When GeMgP<sub>4</sub>SiZn (I-4, #82) is calculated with PBEsol+U, the hole effective mass (harmonic mean over directions) is 0.367 mₑ and the mixing enthalpy with respect to I-4 Zn<sub>2</sub>GeSiP<sub>4</sub> and I-4 Mg<sub>2</sub>GeSiP<sub>4</sub> is 18.12 meV per atom.
When Ag<sub>5</sub>BrI<sub>4</sub> (I4/mmm, #139) is calculated with PBEsol+D3(BJ), the hole effective mass (harmonic mean over directions) is 0.449 mₑ.
We ran MS0 on Br<sub>6</sub>Cs<sub>2</sub>MnSr (Fm-3m, #225) and found that its hole effective mass (harmonic mean over directions) is 1.053 mₑ and its largest local spin magnetic moment μ<sub>spin</sub> is 4.555 μB.
When GeMg<sub>4</sub>Sn (R-3m, #166) is calculated with mTASK, the hole effective mass (harmonic mean over directions) is 0.229 mₑ.
When MgZn5Te6 (P3m1) is calculated with PBEsol, the hole effective mass (harmonic mean over directions) is 0.240 mₑ, the modulus of rigidity (Hill average) is 20.67 GPa, the modulus of elasticity (Hill average) is 54.11 GPa, the C11 is 77.60 GPa and the C12 is 35.06 GPa.
When Cd<sub>2</sub>MgSeTe<sub>2</sub> (P3m1, #156) is calculated with revTPSS, the hole effective mass (harmonic mean over directions) is 0.257 mₑ.
When Pb2Ca2IBr7 (Cm) is calculated with r²SCAN+D3(BJ), the hole effective mass (harmonic mean over directions) is 0.779 mₑ.
When Mg<sub>2</sub>S<sub>3</sub>SeSr<sub>2</sub> (Pmm2, #25) is calculated with MS1, the hole effective mass (harmonic mean over directions) is 0.638 mₑ.
When BrHISc (R3m, #160) is calculated with r²SCAN+D3(BJ), the hole effective mass (harmonic mean over directions) is 0.855 mₑ.
We ran PBEsol on Na3InP2 (Ibam) and found that its hole effective mass (harmonic mean over directions) is 0.340 mₑ, its modulus of rigidity (Hill average) is 8.71 GPa, its modulus of elasticity (Hill average) is 22.76 GPa, its Poisson's ratio ν<sub>H</sub> in the Hill approximation is 0.306 and its longitudinal sound velocity v<sub>l</sub> (polycrystalline) is 3.343 km/s.
We ran PBEsol on Al<sub>5</sub>As<sub>2</sub>In<sub>3</sub>P<sub>6</sub> (R3m, #160) and found that its hole effective mass (harmonic mean over directions) is 0.269 mₑ, its modulus of rigidity (Hill average) is 37.94 GPa, its modulus of elasticity (Hill average) is 97.36 GPa, its C11 is 132.1 GPa and its C12 is 49.01 GPa.
When HgS<sub>3</sub>Te<sub>2</sub>Zn<sub>4</sub> (Imm2, #44) is calculated with vdW-DF-C09, the hole effective mass (harmonic mean over directions) is 0.487 mₑ.
When BiFTe (P6<sub>3</sub>mc, #186) is calculated with LDA, the hole effective mass (harmonic mean over directions) is 0.362 mₑ, the modulus of rigidity (Hill average) is 8.54 GPa, the modulus of elasticity (Hill average) is 23.88 GPa, the C11 is 78.30 GPa and the C12 is 31.72 GPa.
When AsIn<sub>2</sub>P (P2<sub>1</sub>/m, #11) is calculated with r2SCAN, the hole effective mass (harmonic mean over directions) is 0.125 mₑ, the modulus of rigidity (Hill average) is 30.92 GPa, the modulus of elasticity (Hill average) is 78.39 GPa, the Poisson's ratio ν<sub>H</sub> in the Hill approximation is 0.268 and the Vickers hardness predicted by an empirical model is 4.669 GPa.
When Ag<sub>2</sub>Se<sub>2</sub>Sr (I4/mmm, #139) is calculated with N12 (remark: doubtful), the hole effective mass (harmonic mean over directions) is 0.772 mₑ.
We ran PBEsol on HgZn5Se2Te4 (P3m1) (remark: doubtful: the gap is so narrow that the bands may be inverted) and found that its hole effective mass (harmonic mean over directions) is 0.131 mₑ.